Computed values

At the r²SCAN+rVV10 level, BaAg2SnS4 (I222) shows a lowest optical vibration at Γ of 48 cm⁻¹, a highest vibration at Γ, with the longitudinal shift of 373 cm⁻¹ and a largest principal static permittivity of 13.6.

According to derived from displacements and Berry phases for the dielectric response (r²SCAN+U), alpha-copper(II) orthovanadate (P-1) has a lowest polar vibration of 88 cm⁻¹.

At the Boltzmann equation in r²SCAN level, Ca2Y2O5 (Cmce) shows a share of the lattice thermal conductivity that is tunnelling between modes at 300 K by the Boltzmann equation in r2SCAN of 20.59 %, a ratio of the best direction's lattice thermal conductivity to the worst's at 300 K by the Boltzmann equation in r2SCAN of 1.24, a lattice thermal conductivity in its worst direction at 300 K by the Boltzmann equation in r2SCAN of 2.96 W/(m K), a mean width of the phonons, as a share of their frequency, at 300 K by the Boltzmann equation in r2SCAN of 3.52 % and a mean lattice thermal conductivity in r2SCAN at 300 K of 3.37 W/(m K).

According to Boltzmann equation in r²SCAN, CuMnGaSe3 (Cc) (temperature: 300) has a mean width of the phonons, as a share of their frequency, at 300 K by the Boltzmann equation in r2SCAN of 2.30 % and a share of the lattice thermal conductivity that is tunnelling between modes at 300 K by the Boltzmann equation in r2SCAN of 4.00 %.